DFT results

amorphous InGaZnO4 of low density (4.75 g/cm³), In atom (bonded to 4 O; 2.56 Å from the defect) at interstitial H (charge -1; as a hydroxyl; nearest metals Zn at 2.3 Å, In at 2.6 Å, In at 2.7 Å, In at 2.8 Å and Ga at 2.9 Å) by DFT (r2SCAN) (remark: such values missed their lab check, which had only other elements; a learned potential made the glass; metals trap two of the electrons, and in HSE06 such forms are almost never as stable as charge +1; includes a lasting rearrangement of the glass; the sign means little, as η is near 1) → quadrupole coupling C_Q of ¹¹⁵In -306 MHz, field-gradient asymmetry η 0.95